First-principles data

RuAl(110) surface carrying 4.0 adsorbed sulfur atoms per nm², with no adsorbates beforehand, surface area of 1.00 nm² per cell
functional: r²SCAN+rVV10
remark: r2SCAN+rVV10's magnetism here may be an artefact
average Bader charge, before surface modification, on surface Al atoms that receive 2 added S: 1.72 e
Q_Bader (mean, after modification) of surface Al bonded to 2 added S: 2.17 e
pre-modification average Al–Ru back-bond distance (bonds that remain unbroken) at surface Al sites that bind 2 added S: 2.574 Å
final mean length of surviving Al–Ru back bonds at surface Al coordinated by 2 added S: 2.608 Å

initially bare Cu(111), after adsorbing 27.3 H per nm², 0.66 nm² cell
functional: r²SCAN+rVV10
remark: a rebuilt layer, which a real surface needn't reach
average Bader charge, before surface modification, on surface Cu atoms that receive 4 added H: -0.03 e
Q_Bader (mean, after modification) of surface Cu bonded to 4 added H: 0.34 e
mean Cu–Cu back-bond length before modification, for back bonds that stay intact, surface Cu bonded to 4 of the added H: 2.513 Å
average backbond length to Cu after the modification for surface Cu bound to 4 of the added H (intact backbonds only): 2.586 Å